First-principles data

Crystal & Case & Functional & Remark & Average ICOHP of the Br-Ga bonds for added Br coordinated to 1 Ga [eV] & ⟨ICOBI⟩(Br–Ga), added Br, CN_Ga = 1 \\
\hline
GaN(0001) surface with 3/4 ML NH2 and 1/4 ML NH3 atop Ga, after substitution of Br for 8.6 NH2 per nm² & in-plane supercell area: 1.05 nm2 & r2SCAN+rVV10 & a rebuilt layer, which a real surface needn't reach; from a provisional projection; the polar slab has an unscreened field & -6.13 & 0.85 \\